Q: What does r2SCAN meta-GGA give for K2ReF6 (P4_2/mnm)?
A: The nearest neighbours (Re–F) is 1.96 Å and the nearest neighbours (K–F) is 2.58 Å.